{"compound": "Si(111) with an on-top H monolayer (one per top Si) in which Cl replaces H at an areal density of 0.9 nm⁻²", "system": "recoil ejection of Cl from the surface, outermost Cl atom with 1 Cl-Si bond to the surface, recoil along the outward surface normal, 1.15 nm² cell, 0 K", "method": "r²SCAN", "length of its Cl-Si bond to the surface (before the kick) [Å]": 2.09, "Bader charge of the kicked Cl (before the kick) [e]": -0.75}